* CuInS₂ (Pnma, No. 62), (100) surface plane, 12.8 Å film: r2SCAN IP 5.9 eV [observed: CuInS2 (I-42d): ionisation energy = 5.05 eV]
* BaLaS₂F (P4/nmm, No. 129), (100) surface plane, 4.2 Å film: PBEsol+D3(BJ) IP 4.9 eV
* InAl₂As₃ (Pmn2₁, No. 31), (100) surface plane, 4.1 Å film: HSE06 IP 6.0 eV
* ZrSe₂Cl₂ (C2/m, No. 12), two-dimensional crystal, 1 layer: HSE06+D3 IP 6.5 eV
* YSeF (P4/nmm, No. 129), (100) surface plane, 11.5 Å film: EV93 IP 5.0 eV
* Cs₂TiF₄Cl₂ (C2/m, No. 12), (010) surface plane, 13.7 Å film: HISS+SOC IP 8.7 eV
* GaAlBi₂ (R3m, No. 160), (112̄0) surface plane, 6.7 Å film: HSE06 IP 4.5 eV
* H₄NI (P4/nmm, No. 129), two-dimensional crystal, 1 layer: r2SCAN+D3(BJ) IP 6.9 eV